Simulation summary

| crystal | symmetry | system | theory | result |
|---|---|---|---|---|
| Rb2TeO2F4 | I4/m | -1.6% uniaxial strain along [001] | MS-PBEl | theoretical lowest direct band-gap energy E_dir 3.670 eV |
| Lu₃GaAlN₅ | I4mm | in the Sc₃GaAlN₅ lattice | PET-OMat-S (machine-learned potential) | lowest optical phonon frequency at Γ (imaginary shown as negative) -126.6 cm⁻¹ |